Calculated properties

Calculations on the magnesium-scandium pair (Mg_Hf–Sc_Hf) in monoclinic hafnium(IV) oxide (charge 0, spin 1/2, about C1 symmetry, nucleus: Sc with 7 O at 2.10 to 2.28 Å, part of the defect, 2.28 Å from the atom with the most spin) with HSE06 hybrid DFT (remark: transition-metal guests' couplings missed their lab check) yield a ⁴⁵Sc hyperfine tensor eigenvalue closest to zero of -2.05 MHz, an intermediate-magnitude principal value of the ⁴⁵Sc hyperfine tensor of -4.71 MHz, an eigenvalue of the hyperfine matrix A(⁴⁵Sc) with the largest absolute value of -4.95 MHz and a ⁴⁵Sc hyperfine A_iso (core-polarization term) of 0.49 MHz.